Calculated properties

B3LYP-D4/C-PCM with no outer waters predicts that the aqueous species Fe(C$_{6}$H$_{4}$NO$_{2}$)(H$_{2}$O)$_{4}$²⁺ (octahedral, sextet, ligand bound by 1 carboxyl O and 1 ring N; ligand, in any protonation state: picolinate) has a bond distance between the iron centre and the carboxyl O donor atom of 1.935 angstrom, a Fe–N(ring) bond length of 2.109 angstrom, a length of the shortest Fe–OH₂ bond of 2.065 angstrom and a maximum Fe–O(water) bond length of 2.076 angstrom.